With HSE06, we obtain for the (110) surface of TiTaW2 (F-43m) (6.7 Å film) (remark: doubtful: it includes the strain energy of another functional's geometry) an E_surf of 2.9 J/m2.

Calculations on a (001) slab of BaTiO₃ (P2₁/m, no. 11) (t_film = 6.3 Å) with PBEsol yield an E_surf of 0.4 J/m2.

Calculations on a (101̄0) slab of SrIrRh₂Ga₄ (R3̄m, no. 166) (t_film = 4.8 Å) with BLYP (remark: doubtful: the cells may differ in a second way, such as a distortion that only some of them made, so their differences needn't come from the stated change) yield a work function of 3.4 eV.

With r2SCAN+SOC, we obtain for the (10-10) surface of LaPtPdIn (P63mc) (8.0 Å film) an E_surf of 1.4 J/m2.

Calculations on a (001) slab of PbZrO₃ (P2₁/c, no. 14) (t_film = 11.3 Å) with HSE06 yield an E_surf of 0.5 J/m2.

Calculations on a substitutional P impurity at the O site (P_O) (site 1 of 11) in Magnéli phase Ti₆O₁₁ (1/22 substitution) with OFR2 yield a near-Fermi-level density of states (DOS, window half-width ≈ 0.4 eV) of 0.431 states/eV per atom, a spin polarization around the Fermi energy of 30.36 %, a total spin magnetic moment of the cell of 2.702 Bohr magnetons and a largest atomic spin magnetic moment of 0.534 Bohr magnetons.

Calculations on a neutral Y interstitial in La2Y2O (P4/mmm) (30-atom cell) with PBEsol yield a near-Fermi-level density of states (DOS, window half-width ≈ 0.4 eV) of 0.967 states/eV per atom.

With HSE06+D3, we obtain for a 2D sheet of At (Cmce, no. 64) (1-layer) an ionization energy of 6.1 eV.

Calculations on a substitutional Ni impurity at the Fe site (Ni_Fe) in tavorite FeSO₄F (C2/c, no. 15) (1/4 substitution) with HLE16 (remark: not the ground state) yield a total spin magnetic moment of the cell of 18 Bohr magnetons and a largest atomic spin magnetic moment of 4.111 Bohr magnetons.

Calculations on the (11-20) surface of InGaAs2 (R-3m) (3.9 Å film) with r2SCAN yield an E_surf of 0.4 J/m2.

Calculations on a (112̄0) slab of ordered In₀.₂₅Al₀.₇₅P₀.₂₅As₀.₇₅ (P3m1, no. 156) (t_film = 8.1 Å) with PBEsol yield an electron affinity χ of 3.9 eV.

Calculations on a (110) slab of NiTaO₄ (I4₁md, no. 109) (t_film = 7.0 Å) with HSE06 yield a theoretical E_gap of 1.8 eV.